Simulation summary

When SrCaNbTiO6 (Pmmm, No. 47) is calculated with DFT (PBEsol), the mean interatomic distance between calcium and its 12 nearest neighbouring atoms is 2.778 Å.